r²SCAN+rVV10 run on C13H19ClINO in No. 2 finished: EFG V_zz (O) = -17.4 ×10²¹ V/m², (V_xx − V_yy)/V_zz at the O site = 0.31, magnitude of e²qQ/h at the O site = 10.8 MHz, highest O NQR frequency = 3.17 MHz, EFG V_zz (N) = 2.03 ×10²¹ V/m², (V_xx − V_yy)/V_zz at the N site = 0.62
r²SCAN+rVV10 run on In2KRbBr4 in No. 10 finished: EFG V_zz (Rb) = 0.43 ×10²¹ V/m², (V_xx − V_yy)/V_zz at the Rb site = 0.93, magnitude of e²qQ/h at the Rb site = 1.40 MHz, highest Rb NQR frequency = 0.796 MHz, EFG V_zz (K) = 0.20 ×10²¹ V/m², (V_xx − V_yy)/V_zz at the K site = 0.91
DFT-r2SCAN run on In3TiSc12 in No. 123 finished: EFG V_zz (Ti) = -1.84 ×10²¹ V/m², (V_xx − V_yy)/V_zz at the Ti site = 0.00, magnitude of e²qQ/h at the Ti site = 11.0 MHz, highest Ti NQR frequency = 2.35 MHz
r²SCAN+rVV10 run on Cu2KCsI4 in No. 23 finished: EFG V_zz (Cs) = 3.75 ×10²¹ V/m², (V_xx − V_yy)/V_zz at the Cs site = 0.76, magnitude of e²qQ/h at the Cs site = 0.311 MHz, highest Cs NQR frequency = 0.063 MHz, EFG V_zz (K) = -1.15 ×10²¹ V/m², (V_xx − V_yy)/V_zz at the K site = 0.47
DFT-r2SCAN run on La2Ni3IrP4 in P-4m2 finished: EFG V_zz (La) = 2.02 ×10²¹ V/m², (V_xx − V_yy)/V_zz at the La site = 0.97, magnitude of e²qQ/h at the La site = 10.1 MHz, highest La NQR frequency = 1.94 MHz
r²SCAN+rVV10 run on CeRbSe2 in No. 166 finished: EFG V_zz (Rb) = -4.07 ×10²¹ V/m², (V_xx − V_yy)/V_zz at the Rb site = 0.00, magnitude of e²qQ/h at the Rb site = 13.2 MHz, highest Rb NQR frequency = 6.58 MHz, EFG V_zz (Se) = 0.47 ×10²¹ V/m², (V_xx − V_yy)/V_zz at the Se site = 0.04
r²SCAN+rVV10 run on Sr3SnN in C2/m finished: EFG V_zz (Sn) = 26.7 ×10²¹ V/m², (V_xx − V_yy)/V_zz at the Sn site = 0.22
DFT-r2SCAN run on LiPrHf2N4 in Cmcm finished: EFG V_zz (Li) = 0.036 ×10²¹ V/m², (V_xx − V_yy)/V_zz at the Li site = 0.86, magnitude of e²qQ/h at the Li site = 0.035 MHz, highest Li NQR frequency = 0.020 MHz, EFG V_zz (Hf) = -10.1 ×10²¹ V/m², (V_xx − V_yy)/V_zz at the Hf site = 0.81
DFT-r2SCAN run on Cu4BaF12 in No. 229 finished: EFG V_zz (Ba) = 2.81 ×10²¹ V/m², (V_xx − V_yy)/V_zz at the Ba site = 0.00, magnitude of e²qQ/h at the Ba site = 16.0 MHz, highest Ba NQR frequency = 8.01 MHz, EFG V_zz (Cu) = -14.2 ×10²¹ V/m², (V_xx − V_yy)/V_zz at the Cu site = 0.03
r²SCAN+rVV10 run on Sn5Na2Br12 in No. 12 finished: EFG V_zz (Na) = -0.61 ×10²¹ V/m², (V_xx − V_yy)/V_zz at the Na site = 0.25, magnitude of e²qQ/h at the Na site = 1.54 MHz, highest Na NQR frequency = 0.776 MHz
DFT-r2SCAN run on SnCa4Sb in No. 123 finished: EFG V_zz (Ca) = -0.94 ×10²¹ V/m², (V_xx − V_yy)/V_zz at the Ca site = 0.72, magnitude of e²qQ/h at the Ca site = 0.923 MHz, highest Ca NQR frequency = 0.187 MHz, EFG V_zz (Sn) = 1.72 ×10²¹ V/m², (V_xx − V_yy)/V_zz at the Sn site = 0.00
DFT-r2SCAN run on SrCa5 in Cmmm finished: EFG V_zz (Sr) = 0.29 ×10²¹ V/m², (V_xx − V_yy)/V_zz at the Sr site = 0.16, magnitude of e²qQ/h at the Sr site = 2.14 MHz, highest Sr NQR frequency = 0.357 MHz